Calculated properties

Compound & Case & Functional & Remark & Relative enthalpy at 298 K (vs. separated reactants) [kJ/mol] \\
\hline
product-side complex along the gas-phase abstraction path from NbCl5 + GeH3 to NbCl4 + GeH3Cl & in the doublet electronic state & ωB97M-V//ωB97X-D3(BJ) & not checked against measurements & -174.3 \\